Simulation summary

* LiAu₂H₆ [#150]: PET-OMat-S (machine-learned potential) volume 9.4 Å³ per atom